According to AK13, H substituting for O (3-fold site) in M-type LuTaO4 (space group C2/c) (6.25% H) has a total spin moment per cell of 0.999 Bohr magnetons and a largest single-site spin moment (m_max) of 0.762 Bohr magnetons.